GGA-PBE run on C40 TaSi₂ [P6₄22, hexagonal], (0001) facet, thickness t = 4.4 Å finished: work function = 4.35 eV [experiment: TaSi2 (P6222): work function 4.71 eV (298 K)]
PBE+D3(BJ) run on β-Si₃N₄ [P6₃/m, hexagonal], C replacing N (site 1 of 2), 1/16 substitution finished: total spin moment per cell = 1 μB, largest local spin magnetic moment μ_spin = 0.833 μB
LDA run on cubic Ge₃N₄ [I4̄3d, cubic], Al replacing Ge, 1/12 substitution finished: theoretical largest energy gap near the Fermi level = 1.891 eV, theoretical electronic gap between occupied and empty levels = 0.000 eV
GGA-PBEsol run on tetragonal Ru₂Pt₂NiAl₅ [P4mm, tetragonal], (110) facet, thickness t = 8.7 Å finished: work function = 4.73 eV
GGA-PBEsol run on orthorhombic TaMo₂ [Fmmm, orthorhombic], (100) facet, thickness t = 9.5 Å finished: work function = 4.04 eV
PBEsol+D3 run on cubic ordered AlAs₀.₇₅P₀.₂₅ [P4̄3m, cubic] finished: E_f = -0.47 eV/atom
GGA-PBEsol run on tetragonal Fe₂B [I4/mcm, tetragonal], neutral Fe monovacancy, supercell size: 24 atoms finished: electronic DOS in a window of about ±0.4 eV centered on the Fermi energy = 0.878 states/eV per atom, spin polarisation near the Fermi level = -6.87 %, total spin moment per cell = 23.77 μB, largest local spin magnetic moment μ_spin = 1.986 μB
GGA-PBEsol run on monoclinic ordered W₀.₆Mo₀.₄ [C2/m, monoclinic], (110) facet, thickness t = 8.4 Å finished: electronic DOS in a window of about ±0.2 eV centered on the Fermi energy = 0.745 states/eV per atom
PW91 run on CsCl-type MgRh [Pm3̄m, cubic] (remark: doubtful) finished: electronic DOS in a window of about ±0.2 eV centered on the Fermi energy = 0.591 states/eV per atom
GGA-PBEsol run on tetragonal LiAgCl₂ [P4/mmm, tetragonal], (110) facet, thickness t = 13.3 Å finished: theoretical minimum direct band gap = 2.812 eV
GGA-PBEsol run on orthorhombic ordered Mg₀.₂Hg₀.₆Zn₀.₂Te [Imm2, orthorhombic], neutral Hg monovacancy (site 1 of 3), supercell size: 30 atoms (remark: doubtful) finished: total spin moment per cell = 0.348 μB, largest local spin magnetic moment μ_spin = 0.040 μB
GGA-PBEsol run on tetragonal ordered Ge₀.₅Si₀.₅O₂ [I4₁md, tetragonal] finished: lattice constant a = 6.117 Å, c-axis lattice parameter = 5.591 Å, D_calc = 5.230 g/cm3, average nearest-neighbor distance ⟨d_NN⟩ = 1.796 Å, shortest interatomic distance = 1.773 Å
r²SCAN run on orthorhombic CoPtPdNi [Pmmm, orthorhombic], Al replacing Ni, 12.5% Al-doped finished: electronic DOS in a window of about ±0.4 eV centered on the Fermi energy = 0.807 states/eV per atom, spin polarisation near the Fermi level = -64.97 %, total spin moment per cell = 28.94 μB, largest local spin magnetic moment μ_spin = 2.302 μB
GGA-PBEsol run on orthorhombic RhWO₂S₂ [Cmmm, orthorhombic] finished: E_f = -0.89 eV/atom
r²SCAN run on orthorhombic Ba₇Ga₄As₉ [Pmmn, orthorhombic], neutral As monovacancy (site 5 of 5), supercell size: 40 atoms finished: electronic DOS in a window of about ±0.4 eV centered on the Fermi energy = 0.089 states/eV per atom
SevenNet-0 (machine-learned potential) run on orthorhombic Ba₆Sr₆Pb₄S₃O [Fmm2, orthorhombic] finished: maximum zone-centre vibrational frequency of the computational cell = 296.1 1/cm